At the hybrid DFT (HSE06) level, the (0 0 1) surface plane of nickel zinc oxide (Ni₄ZnO₅) (Immm) (7.3 Å slab) (remark: not the ground state) shows a maximum spin magnetic moment on a single atom of 1.717 μ_B.
According to r²SCAN-L, a neutral Pd vacancy in BaSr3Pd (Pm-3m) (35-atom cell, from the pure elements) (remark: doubtful: it includes the strain energy of another functional's geometry) has a formation energy of 1.22 eV.